Calculated properties

| compound | space group | case | functional | remark | result |
|---|---|---|---|---|---|
| orthorhombic Al2NP(110) | Pmc21, orthorhombic | 6.0 Å film | HSE06 | - | EA 3.07 eV |
| orthorhombic ZnCaBaS3 | Cmcm, orthorhombic | neutral Ca interstitial (Ca_i), 36-atom cell, from the pure elements | HSE06 | doubtful: it includes the strain energy of another functional's geometry | formation energy 2.20 eV |